{"compound": "monoclinic Ga1 O12 P2 S1 Ta1", "space_group": "Cc", "method": "DFT-HSE06", "calculated least direct gap [eV]": 5.18, "calculated band gap with spin-orbit coupling [eV]": 5.13, "calculated least direct gap with spin-orbit coupling [eV]": 5.13}
{"compound": "orthorhombic Cr2 O4 Sr1", "space_group": "Pmmn", "method": "DFT-HSE06", "calculated least direct gap [eV]": 4.73}
{"compound": "LiCaPuO5", "space_group": "C2/c", "method": "DFT-HSE06", "calculated least direct gap [eV]": 3.14}
{"compound": "YAsO3", "space_group": "R-3", "method": "r²SCAN+rVV10", "calculated least direct gap [eV]": 4.74}
{"compound": "monoclinic MnSeO₄·H₂O", "space_group": "C2/c", "method": "DFT-HSE06", "calculated least direct gap [eV]": 3.94}
{"compound": "triclinic Ag1 Au1 F6 H1", "space_group": "P1", "method": "DFT-HSE06", "calculated least direct gap [eV]": 2.70, "calculated band gap with spin-orbit coupling [eV]": 2.53}
{"compound": "orthorhombic Cs2 Cu2 S1 Se1", "space_group": "Amm2", "method": "r²SCAN+rVV10", "calculated least direct gap [eV]": 1.70}
{"compound": "monoclinic I5 K2 V1", "space_group": "C2", "method": "r²SCAN+U+rVV10", "calculated least direct gap [eV]": 1.47, "calculated band gap with spin-orbit coupling [eV]": 1.29}